With HSE06, we obtain for monoclinic SnMg2GeAs2P2 (space group C2, No. 5) (remark: doubtful: it includes the strain energy of another functional's geometry) a mixing energy relative to Mg2SnGeP4 and Mg2SnGeAs4 in the I-4 structure of 4.363 meV/atom.